Compound & Symmetry & Case & Method & Remark & Surface energy [J/m2] \\
\hline
WSi & P2_13 & (211) slab & r2SCAN & - & 2.63 \\
Y5Ge3 & P63/mcm & (0001) surface & r2SCAN & - & 1.19 \\
Y3Cu & Pnma & (031) slab & r2SCAN & - & 1.09 \\
C2ONSF & Pca2_1 & (302) slab & r2SCAN+D4 & - & 0.13 \\
Si2BP & R3m & (10-17) surface & r2SCAN & - & 1.17 \\
MnFeGe2 & P2_1 & (210) slab & r2SCAN & - & 1.03 \\
Zr3Cr2Ga6 & Pmmn & (110) surface & r2SCAN & - & 1.69 \\
ordoñezite (zinc antimonate) & - & (110) slab & r2SCAN & - & 1.25 \\
Zn5SeS4 & I-4m2 & (101) slab & r2SCAN & - & 0.61 \\
Y3MoO6 & R-3 & (0001) slab & r2SCAN+U & may be polar & 1.45 \\
Hf2Ta2C3 & C2/m & (31-1) surface & r2SCAN & - & 2.14 \\
Co3Ga2Ge2 & Immm & (100) surface & r2SCAN & - & 1.29 \\
MnP-type iron monophosphide & - & (011) slab & r2SCAN & - & 1.70 \\
CaTh3N4 & Cmmm & (010) slab & r2SCAN+rVV10 & - & 1.18 \\
Al2TeS2 & I4_1md & (114) slab & r2SCAN & may be polar & 0.70 \\
spiroffite-type Co2Te3O8 & - & (111) slab & r2SCAN & - & 0.40 \\
TaGaAl2 & I4/mmm & (110) slab & r2SCAN & - & 1.85 \\
AlTeI & P2_1/c & (100) slab & r2SCAN & - & 0.03 \\
Mg2ZnP2 & P3m1 & (10-11) slab & r2SCAN & - & 0.60 \\
thallium(III) sulfide (Tl2S3) & Cc & (001) slab & r2SCAN+rVV10 & - & 0.33 \\
NaBeP & P6_3/mmc & (0001) slab & r2SCAN & may be polar & 1.17 \\
NdFe2Al & Pmma & (001) surface & r2SCAN & - & 0.91 \\
Sc4NiAu3 & P4/mmm & (104) surface, no spin & r2SCAN & - & 1.24 \\
Ag2Au3 & P4/m & (100) slab & PBEsol & - & 1.26 \\
ScAsTe & Pnma & (103) slab & r2SCAN+rVV10 & - & 0.82 \\
Ti6GeN & R-3m & (0001) slab & r2SCAN & - & 2.20 \\
Li2SrSnTe4 & I-42m & (301) slab & r2SCAN+rVV10 & perhaps lowered by a distortion & 0.49 \\
AgInI4 & P2/c & (120) slab & r2SCAN+rVV10 & - & 0.23 \\
strontium nickel niobate (Sr3NiNb2O9) & P-3m1 & (10-12) slab & r2SCAN & - & 1.26 \\
CaCr2Se4 & P2/m & (111) slab & r2SCAN & - & 0.46 \\
Zn2SeS & P-4m2 & (100) slab & r2SCAN & - & 0.47 \\
MnCoAl2 & P4/mmm & (103) surface & r2SCAN & - & 1.99 \\